Computed values

formula, symmetry, system, method, remark, result, expt.
Sn2SeTe, C2/m, "sheet, 2 layers", r2SCAN+rVV10, -, ionization energy 4.37 eV, -
InPd2Lu2, -, "(100) thin film, thickness t ≈ 8 Å (ordered-cell indices), Hf substitution at the outermost Lu sites", GGA-PBEsol, doubtful, density of states within about 0.2 eV of the Fermi level 0.836 states/eV per atom, -
Cu4SbAs, P4mm, "P substituting for As, 1 in 4", PET-OMat-S (machine-learned potential), -, substitution energy 0.12 eV, -
TiOBr (titanium oxybromide), Pmmn, "2D sheet, number of layers: 2", r2SCAN+rVV10, -, work function 4.88 eV, -
cubic aluminium phosphide, -, "(110)-oriented surface, slab thickness = 7.7 Å", GGA-PBE, -, surface energy 0.88 J/m2, -
PbBaS2O8, Pmc2_1, "neutral V_S defect (site 2 of 2), 24-atom supercell, referenced to the pure elements", SevenNet-0 (machine-learned potential), -, defect formation energy 8.59 eV, -
half-Heusler BiCuMg, -, "Te_Bi defect, substituted fraction x = 1/8", GGA-PBE, doubtful, substitution energy -0.14 eV, -
RuNiAl3, I4mm, "(100) surface, 7.6 Å film", GGA-PBEsol, -, density of states within about 0.2 eV of the Fermi level 0.512 states/eV per atom, -
Ga3InTe2Se2, P3m1, "neutral In_i defect, supercell of 32 atoms", PBE+D3(BJ), -, largest shift of a host atom 0.282 Å, -
SiO2, R32, "(10-10) surface, 9.3 Å film", WC, -, ionization energy 7.66 eV, SiO2 (amorphous): ionisation energy 9.4 eV
Sc4YN5, C2/m, "(100)-oriented surface, slab thickness = 13.9 Å", MACE-MPA-0 (machine-learned potential), -, surface energy 2.56 J/m2, -
SnO2 (stannic oxide), Cmmm, "Ga_Sn defect (site 2 of 2), biaxial ε∥ = -2.4% on (110), doping level 1/8", r2SCAN meta-GGA, doubtful: it includes the strain energy of another functional's geometry, substitution energy 2.01 eV, -